Computed values

crystal & space group & system & functional & remark & result \\
\hline
Ru4Ni3 & C2/m & (001) surface, 15.2 Å film & LDA & doubtful: it includes the strain energy of another functional's geometry & surface energy 3.3 J/m2 \\
Pd5Cu4 & I4/mmm & (110) surface, 17.0 Å film & HSE06 & doubtful: it includes the strain energy of another functional's geometry & surface energy 1.4 J/m2 \\
OsTe2 & - & (010)-oriented film, about 13 Å thick, with Se for the outermost Te & PBEsol & - & electron affinity 4.7 eV \\
Sc4Zr5 & I4/mmm & (110) surface, 13.5 Å film & HSE06 & doubtful: it includes the strain energy of another functional's geometry & surface energy 1.1 J/m2 \\
HfTi2VO8 & - & (001)-oriented film, about 10 Å thick (on the ordered crystal's own axes) & PBEsol & - & lattice constant a 5.974 Å; lattice constant b 6.534 Å; mean distance to the nearest neighbour 1.873 Å; height between the outermost atoms 9.132 Å \\
TiHf5Zr3 & P-62m & - & PET-OMAD-S (machine-learned potential) & - & transverse speed of sound in a polycrystal 2.013 km/s; elastic Debye temperature 242.6 K \\
TaCrGe & - & (10-10) film, about 12 Å thick (on the ordered crystal's own axes), with Zr for the outermost Ta & HSE06 & - & net magnetic moment 0.5 μB/atom \\
Pb3Sn3S2Se4 & P-3m1 & (10-10) surface, 10.9 Å film & LDA & - & electron affinity 4.4 eV \\
Rh2Pt & P-3m1 & Pt-site Ir, 1 in 9 & r2SCAN & - & substitution energy 0.1 eV \\
ordered TaW0.5Mo0.5 & P4/mmm & (110) surface, 6.8 Å film & WC & - & work function 4.5 eV \\
WMoS3Se & Cm & neutral Se-on-S antisite defect (site 2 of 3), 36-atom cell & HSE06+D3(BJ) & - & theoretical widest gap near the Fermi level 1.358 eV; theoretical gap between filled and empty levels 1.358 eV \\
YIrZn & Cmcm & neutral Y-on-Zn antisite, 36-atom cell & PBEsol & - & density of states within about 0.4 eV of the Fermi level 0.487 states/eV per atom \\